Calculated properties

Formula	Symmetry	System	Method	Result
FeCo2Ir2ZnGa2	P4mm	-	rVV10	electronic density of states near the Fermi level (within about 0.2 eV) 0.314 states/eV per atom; degree of spin polarisation around E<sub>F</sub> 2.53 %; highest spin magnetic moment among all atomic sites 2.769 μ_B
Pt<sub>5</sub>Co	Amm2	-	HSE03	electronic density of states near the Fermi level (within about 0.2 eV) 0.690 states/eV per atom; degree of spin polarisation around E<sub>F</sub> -16.68 %; highest spin magnetic moment among all atomic sites 2.479 μ_B
PbCo<sub>2</sub>Fe	Fm-3m	keeping the FeCo<sub>2</sub>Ga lattice	WC	electronic density of states near the Fermi level (within about 0.2 eV) 1.535 states/eV per atom; average v<sub>F</sub> 1.759 10⁵ m/s; degree of spin polarisation around E<sub>F</sub> -75.38 %; highest spin magnetic moment among all atomic sites 2.658 μ_B
PbCoCu<sub>2</sub>Se<sub>4</sub>	I-42m	-	vdW-DF-cx	electronic density of states near the Fermi level (within about 0.2 eV) 0.553 states/eV per atom; degree of spin polarisation around E<sub>F</sub> -9.31 %; highest spin magnetic moment among all atomic sites 1.847 μ_B